Calculated properties

Crystal	Case	Functional	Remark	¹¹⁵In quadrupole coupling C_Q (eQV_zz/h) [MHz]
InGaZnO₄ in the amorphous state	In atom (bonded to 5 O; 3.48 Å from the defect) at interstitial H (charge -1; as H on metal; nearest metals Zn at 1.6 Å, Zn at 1.7 Å, Ga at 2.5 Å, Ga at 2.8 Å and In at 3.5 Å)	HSE06 on r²SCAN geometries	such values missed their lab check, which had only other elements; a learned potential made the glass; usually not the lowest form at this charge; includes a lasting rearrangement of the glass	339